Calculated properties

formula & space group & case & theory & remark & result \\
\hline
gas-phase ion-pair formation e⁻ + Fe(OH)(Me-amd) → Fe(Me-amd)⁺ + OH⁻ + e⁻ & - & Me-amd: N,N'-dimethylacetamidinato & B2GP-PLYP-D3(BJ)//ωB97X-D3(BJ) & not checked against measurements & thermochemical threshold at 0 K 8.85 eV \\
a-Si$_3$N$_4$ with 4.3 NH$_2$/nm² and 4.3 NH/nm² & - & reaction N-H* + MoCl5 → N-MoCl4* + HCl at a full inhibitor layer of pivalic acid (bound by tBuCOOH + NH2* → C5H9O2* + NH3; 3.4 per nm²), less one molecule per cell,, at a gas pressure of 10 Pa, in a 1.16 nm² simulation cell & transition-state theory on rev-vdW-DF2//r²SCAN+rVV10 & not checked against measurements; from a constrained structure, not a true saddle; its edge-sharing tetrahedra may be unusually reactive; one patch of a glass that a learned potential made; the slab has a lower form; the true top may be higher; with estimated vibrations & k$_B$ T² d ln k/dT for the reaction from the adsorbed state at 400 °C 0.47 eV; log10 k$_{fwd}$ (k$_{fwd}$ in s⁻¹, adsorbed reactant) at 400 °C 9.7; log10 of the reactive sticking probability at 400 °C -3.1 \\
BaIrP & No. 198 & cell and coordinates from the r²SCAN meta-GGA & PBEsol + Boltzmann transport with a constant mean free path & the same calculation in r2SCAN missed its lab check & ordinary low-field Hall coefficient R$_H$ at 295 K (negative for electrons) 9.46 ×10⁻¹⁰ m³/C \\
gas-phase reaction GaH2(NEtMe) → GaH3 + MeN=CHMe & - & - & r²SCAN-D4//PBE0-D3(BJ) & not checked against measurements & molar enthalpy of reaction, Δ_rH_m, at 298 K 128.9 kJ/mol \\
TiSi2 & Fddd & He trapped at a vacancy of Ti, He next to 10 Si and 4 Ti & r2SCAN meta-GGA & - & QTAIM atomic charge q(He) -0.11 e; He Bader volume 5.4 Å3 \\
substitutional As at a Si dangling-bond site back-bonded to three N atoms near the SiO$_2$/Si$_3$N$_4$ interface & - & z = 2.0 Å into amorphous Si$_3$N$_4$, with z = 0 at interface 1 & TASK & one site in one model; shallow levels aren't counted; the defect moves or rebonds away from this site & thermodynamically stable charge state with E$_F$ at the valence band maximum of amorphous Si$_3$N$_4$ 0.00 e; defect charge state with the Fermi level at the conduction band edge of amorphous Si$_3$N$_4$ -2 e \\
gas-phase dissociative ionization e⁻ + Si(iBu)Cl2 → Si(iBu)Cl + Cl⁺ + 2 e⁻ & - & - & PBE0-D3(BJ)//ωB97X-D3(BJ) & not checked against measurements & thermochemical threshold at 0 K 16.55 eV \\
Si at the coincidence interface of Ir(111) with Ta-terminated WC-type TaN(0001) & - & one solute atom per 1.02 nm², matched at 16:13 surface cells, rotated by 13.9°, TaN strained by 2.7% and 2.7% & DFT (PBEsol) & the same calculation in r2SCAN missed its lab check; an idealized interface, with no sites tried inside the TaN; the conductor would break within itself first & solute-induced change in the work of separation per solute atom in the Rice-Wang model, solute on the TaN side after fracture (negative = embrittling) -0.05 eV \\